Calculated properties

formula, symmetry, theory, remark, ΔE_mix vs. Fm-3m SrS and Fm-3m SrSe [meV atom⁻¹]
ordered SrSe0.25S0.75, Pm-3m, PBE, doubtful: it includes the strain energy of another functional's geometry, 11.29